Computed values

## silicon-I, substitutional Ti (Ti_Si)
DD-RSH-CAM results
remark: this method missed its lab check on levels
zero phonon line (hole capture at charge -1): 0.88 eV
relaxation energy (hole capture at charge -1): 0.05 eV
emission peak if radiative (hole capture at charge -1): 0.83 eV
emission width at 300 K (hole capture at charge -1): 0.12 eV

## cubic calcium fluoride, Re on the Ca site (Re_Ca)
r²SCAN with HSE06 band edges results
zero phonon line (electron capture at charge +2): 5.03 eV
relaxation energy (electron capture at charge +2): 1.33 eV
mean phonon energy (electron capture at charge +2): 61 meV
lower bound on the Huang Rhys factor (electron capture at charge +2): 21.8
classical barrier to nonradiative capture (electron capture at charge +2): 2.58 eV
emission width at 300 K (electron capture at charge +2): 0.74 eV

## tungsten(VI) oxide (P2₁/c, monoclinic), Ni interstitial (Niᵢ)
DD-RSH-CAM results
remark: a lower state may be missing; a charge may not be stable; this method missed its lab check on levels
zero phonon line (electron capture at charge +3): 2.82 eV
relaxation energy (electron capture at charge +3): 2.02 eV

## zinc-blende ZnS (F4̄3m, cubic), Zr on the Zn site (Zr_Zn)
r²SCAN with HSE06 band edges results
zero phonon line (hole capture at charge +1): 1.76 eV
relaxation energy (hole capture at charge +1): 0.38 eV
mean phonon energy (hole capture at charge +1): 37 meV
lower bound on the Huang Rhys factor (hole capture at charge +1): 10.2
classical barrier to nonradiative capture (hole capture at charge +1): 1.25 eV
emission width at 300 K (hole capture at charge +1): 0.36 eV